HISS run on bixbyite In₂O₃ in Ia3̄, No. 206, Na on the In site, In site, CN = 6 (O), d_avg = 2.18 Å, M = 1 μB (q = -1), 0 μB (q = -2) (remark: one charge is never the lowest (negative U); the host also self-traps holes; from an extrapolated curve; such barriers missed their lab check, and real ones can be far lower) finished: ΔEb for hole capture, q = -2 (classical, from potential energy curves along the configuration coordinate) = 0.08 eV
HSE06 run on hexagonal GaN, Zn on the Ga site next to In on the Ga site, total magnetic moment 1 μB for q = 0 and 0 μB for q = -1 (remark: from an extrapolated curve; such barriers missed their lab check, and real ones can be far lower) finished: ΔEb for hole capture, q = -1 (classical, from potential energy curves along the configuration coordinate) = 0.01 eV, non-radiative hole-capture barrier by Marcus theory, starting from charge state -1 = 0.00 eV
DD-r2SCAN run on baddeleyite (ZrO₂), Ir on the Zr site, total magnetic moment 1 μB for q = -4 and 0 μB for q = -5 (remark: it has rearranged away from the named sites; one charge is never the lowest (negative U); such barriers missed their lab check, and real ones can be far lower) finished: height of the crossing point above the initial-state minimum in the configuration coordinate diagram, electron capture at q = -4 = 0.01 eV, nonradiative electron capture barrier in the Marcus approximation, charge state -4 before capture = 0.00 eV
HISS run on c-Si, interstitial Ni atom next to a substitutional As atom, total magnetic moment 0 μB for q = +1 and 1 μB for q = 0 (remark: the pair isn't bound at some charges; depends on the cell's size; from an extrapolated curve; such barriers missed their lab check, and real ones can be far lower) finished: height of the crossing point above the initial-state minimum in the configuration coordinate diagram, electron capture at q = +1 = 0.00 eV